Computed values

Al(110) contact on AlInP₂(112) [zincblende (110)]; r2SCAN+rVV10 with HSE06 band edges (remark: this method failed a lab check: a barrier's change between two metals on one substrate); electron barrier: 1.15 eV; hole barrier: 1.03 eV
1L-phosphorene/Td-MoTe₂; r2SCAN+rVV10 with HSE06 band edges (remark: this method failed a lab check: a barrier's change between two contacts, against spectra); electron barrier: 0.922 eV; hole barrier: 0.595 eV
In₆S₇(001)/MgTe(10-10) junction; r2SCAN+rVV10 with HSE06 band edges; valence offset (film less substrate): 0.326 eV; conduction offset (film less substrate): -2.08 eV
anti-K2NiF4-type As₂Ca₄O; r²SCAN; density: 3.42 g/cm³; energy above competing phases: -51 meV/atom; cohesive energy: 4.37 eV/atom
Mg on amorphous HfSiO4; r2SCAN with HSE06 band edges (remark: a learned potential made the glass; doubtful); hole barrier: 5.16 eV
GaP(100)/ZnAl₂Se₄(100) junction; r2SCAN+rVV10 with HSE06 band edges; valence offset (film less substrate): 0.600 eV; conduction offset (film less substrate): -0.416 eV
Zr₉S₂(001) on TiTe₂(0001); r2SCAN+rVV10; work of separation: 1.87 J/m²; shortest distance across: 2.80 Å; contact potential: -1.37 eV
AuPt gate electrode on a-Al₂O₃; r2SCAN with HSE06 band edges (remark: a learned potential made the glass; doubtful); hole barrier: 3.21 eV
In4SbAs3 (P-43m); r2SCAN+rVV10; density: 5.63 g/cm³; energy above competing phases: 18 meV/atom; cohesive energy: 3.12 eV/atom; states at Fermi level: 0.00 per eV per atom
AlAs/Al₀.₄₃₇₅Ga₀.₅₆₂₅As heterostructure grown on AlP₀.₈₁₂₅Sb₀.₁₈₇₅(001); HSE06 + spin-orbit coupling; electron barrier from the first layer into the second: 0.314 eV; hole barrier from the first layer into the second: -0.341 eV; theoretical first layer's gap: 1.88 eV; theoretical second layer's gap: 1.86 eV
BaO(100) on tetragonal BaTiO₃(100); r2SCAN+rVV10; work of separation: 3.09 J/m²; shortest distance across: 1.95 Å; interface dipole: -3.05 eV
K₃As(0001)/SrTiO₃(110) junction; r2SCAN+rVV10 with HSE06 band edges; valence offset (film less substrate): 3.05 eV; conduction offset (film less substrate): 0.439 eV